Simulation summary

r2SCAN meta-GGA predicts that monoclinic InPd6Pt in C2/m, #12 has a reflectance at 450 nm of 61 %, a reflectance at 550 nm of 65 %, a reflectance at 633 nm of 69 % and a reflectance at 650 nm of 70 %. r2SCAN meta-GGA predicts that hexagonal SeZr2 in P63/mmc, #194 has a reflectance at 450 nm of 43 %, a reflectance at 550 nm of 49 %, a reflectance at 633 nm of 49 % and a reflectance at 650 nm of 49 %. r2SCAN meta-GGA gives hexagonal PScZr in P-62m, #189 a reflectance at 450 nm of 40 %, a reflectance at 550 nm of 60 %, a reflectance at 633 nm of 60 % and a reflectance at 650 nm of 60 %. r2SCAN meta-GGA predicts that ScPtAl5 in P4/mmm has a reflectance at 450 nm of 54 %, a reflectance at 550 nm of 57 %, a reflectance at 633 nm of 53 % and a reflectance at 650 nm of 52 %. r2SCAN meta-GGA predicts that Rh3Si in Pnma has a reflectance at 450 nm of 60 %, a reflectance at 550 nm of 60 %, a reflectance at 633 nm of 62 % and a reflectance at 650 nm of 62 %. r2SCAN meta-GGA gives orthorhombic AlFe2Hf2 in Cmmm, #65 a reflectance at 450 nm of 54 %, a reflectance at 550 nm of 58 %, a reflectance at 633 nm of 56 % and a reflectance at 650 nm of 56 %. r2SCAN meta-GGA gives FeIr4Al5 in P4/mmm a reflectance at 450 nm of 40 %, a reflectance at 550 nm of 45 %, a reflectance at 633 nm of 46 % and a reflectance at 650 nm of 47 %. r2SCAN meta-GGA gives orthorhombic Cu4SiSr in Cmmm, #65 a reflectance at 450 nm of 46 %, a reflectance at 550 nm of 58 %, a reflectance at 633 nm of 64 % and a reflectance at 650 nm of 67 %. r2SCAN meta-GGA gives orthorhombic AlAu2Cu3 in Cmmm, #65 a reflectance at 450 nm of 51 %, a reflectance at 550 nm of 65 %, a reflectance at 633 nm of 83 % and a reflectance at 650 nm of 85 %. r2SCAN meta-GGA predicts that tetragonal AgF5Li in I-4, #82 has a reflectance at 450 nm of 37 %, a reflectance at 550 nm of 41 %, a reflectance at 633 nm of 42 % and a reflectance at 650 nm of 41 %. r2SCAN meta-GGA gives Y2Au6Zn in P-3m1 a reflectance at 450 nm of 62 %, a reflectance at 550 nm of 71 %, a reflectance at 633 nm of 73 % and a reflectance at 650 nm of 73 %. r2SCAN meta-GGA gives hexagonal MgSiY in P-62m, #189 a reflectance at 450 nm of 51 %, a reflectance at 550 nm of 50 %, a reflectance at 633 nm of 47 % and a reflectance at 650 nm of 46 %. r2SCAN meta-GGA predicts that monoclinic Au6InY2 in C2/m, #12 has a reflectance at 450 nm of 49 %, a reflectance at 550 nm of 57 %, a reflectance at 633 nm of 61 % and a reflectance at 650 nm of 61 %. r2SCAN meta-GGA predicts that Y2CdGe2 in P4/mbm has a reflectance at 450 nm of 50 %, a reflectance at 550 nm of 50 %, a reflectance at 633 nm of 48 % and a reflectance at 650 nm of 47 %. r2SCAN meta-GGA gives SrAgZn in C2/m a reflectance at 450 nm of 69 %, a reflectance at 550 nm of 69 %, a reflectance at 633 nm of 64 % and a reflectance at 650 nm of 64 %. r2SCAN meta-GGA predicts that orthorhombic Hf3Ni2Rh in Cmmm, #65 has a reflectance at 450 nm of 39 %, a reflectance at 550 nm of 44 %, a reflectance at 633 nm of 46 % and a reflectance at 650 nm of 49 %. r2SCAN meta-GGA predicts that Y6Mg23 in Fm-3m has a reflectance at 450 nm of 69 %, a reflectance at 550 nm of 69 %, a reflectance at 633 nm of 63 % and a reflectance at 650 nm of 63 %. r2SCAN meta-GGA gives cubic AuCu3Sn in P213, #198 a reflectance at 450 nm of 61 %, a reflectance at 550 nm of 76 %, a reflectance at 633 nm of 81 % and a reflectance at 650 nm of 81 %. r2SCAN meta-GGA predicts that CaAg4Al4 in I4/m has a reflectance at 450 nm of 59 %, a reflectance at 550 nm of 64 %, a reflectance at 633 nm of 62 % and a reflectance at 650 nm of 62 %. r2SCAN meta-GGA gives YZrCu in C2/m a reflectance at 450 nm of 59 %, a reflectance at 550 nm of 59 %, a reflectance at 633 nm of 61 % and a reflectance at 650 nm of 61 %. r2SCAN meta-GGA predicts that hexagonal PRhTa in P-62m, #189 has a reflectance at 450 nm of 45 %, a reflectance at 550 nm of 53 %, a reflectance at 633 nm of 50 % and a reflectance at 650 nm of 50 %. r2SCAN meta-GGA gives hexagonal Al3Ge2PtZr3 in P-62m, #189 a reflectance at 450 nm of 46 %, a reflectance at 550 nm of 51 %, a reflectance at 633 nm of 56 % and a reflectance at 650 nm of 55 %. r2SCAN meta-GGA gives monoclinic Ag2Ga4Sc3 in C2/m, #12 a reflectance at 450 nm of 47 %, a reflectance at 550 nm of 50 %, a reflectance at 633 nm of 52 % and a reflectance at 650 nm of 53 %. r2SCAN meta-GGA predicts that orthorhombic Mg2YZn in Cmcm, #63 has a reflectance at 450 nm of 65 %, a reflectance at 550 nm of 77 %, a reflectance at 633 nm of 73 % and a reflectance at 650 nm of 73 %.